MACE-MPA-0+D3(BJ) (machine-learned potential) gives silver cyanide (AgCN) in R3m a cell volume per atom of 17 A^3/atom.

MACE-MPA-0 (machine-learned potential) gives I1 Na1 O2 in C2/c a cell volume per atom of 18 A^3/atom.